rev-vdW-DF2 gives CHCOH adsorbed on the Ru(10-11) surface a shortest C–Ru bond length between adsorbate and surface of 2.09 angstrom, a C-H bond length of the adsorbed species of 1.10 angstrom, a C-C bond length of the adsorbed species of 1.42 angstrom, a C-O bond length of the adsorbed species of 1.36 angstrom and an O-H bond length of the adsorbed species of 0.98 angstrom. r²SCAN ΔSCF on r²SCAN+rVV10 geometries predicts that a C atom (in C10H25HfN2O; bonded to O and 3 C) of the adsorbed product of the step O-Hf(NEtMe)3* + tBuOH → O-Hf(NEtMe)2(OtBu)* + HNEtMe (earlier: Hf(NEtMe)4 binds at O-H and loses NEtMe as HNEtMe) on α-cristobalite SiO2(101) surface with 4.9 single silanol groups per nm² (at a coverage of 0.61/nm²) (remark: not checked against measurements; the product may have lower forms) has a core-level C 1s binding-energy shift (relative to C bonded to O and 3 C in gaseous tBuOH) of -0.43 eV, an initial-state part of the C 1s shift (relative to C bonded to O and 3 C in gaseous tBuOH) of 0.52 eV and a final-state (screening) part of the C 1s shift (relative to C bonded to O and 3 C in gaseous tBuOH) of -0.95 eV. r²SCAN on HSE06 geometries predicts that the vacancy-N pair (Va_{Zn}–N_{O}) in monoclinic IGZO (No. 10) (Ga and Zn ordered in rows, charge -2, spin 1/2, on the O site with 2 Ga and 2 Zn at a mean 2.03 Å, about Cs symmetry, nucleus: O with 2 Ga at 1.81 to 1.97 Å and 1 Zn at 1.91 Å, 2.84 Å from the atom with the most spin, mean of 2 alike) (remark: in a test radical the isotropic part was over 25% off the all-electron value) has an isotropic hyperfine parameter a for ¹⁷O of -11.3 MHz and a ¹⁷O anisotropic HFCC A_aniso (A∥ = A_iso + 2A_aniso) of -4.05 MHz. HISS predicts that molecular N2 at an interstitial site in a-In-Zn-O (In:Zn atomic ratio 5:1) (cavity-adjacent site, molecular η¹-N2 when q = 0, terminal N not metal-coordinated, bound N at r(In–N) = 2.56 Å, EC − EF = 0, relative to N2(g)) (remark: a learned potential made the glass; not checked against measurements; without dispersion; one site in one model) has a formation energy at charge 0 of 1.13 eV.